We ran HSE12s on Sc2FeSiGe in C2/m, no. 12 and found that its volume per atom is 16.3 Å3/atom.
When TiRh4Zn2Ga in P4/mmm, no. 123 is calculated with DFT-PBEsol, the volume per atom is 13.4 Å3/atom.
We ran DFT-PBEsol on Sc2NiGa in P4/mmm, no. 123 and found that its volume per atom is 16.7 Å3/atom.
We ran DFT (r2SCAN) on CdZnSiGeAs4 in I-4, no. 82 and found that its volume per atom is 23.3 Å3/atom.